Simulation summary

We ran r2SCAN+rVV10 on the band of the free N-H stretch of hydrogen-bonded NH2 bonded to Mo (one mode per cell) at the reacting site after the step O-MoOCl3* + NH3 → O-MoOCl2(NH2)* + HCl (earlier: MoOCl4 binds at O-H and loses Cl as HCl) on low-cristobalite SiO₂(101) (single-silanol coverage: 4.9 nm⁻²) (1.6 nm² cell) (remark: not checked against measurements; the product may have lower forms) and found that its IR intensity per cell from the dynamic dipole normal to the surface is 24 km/mol.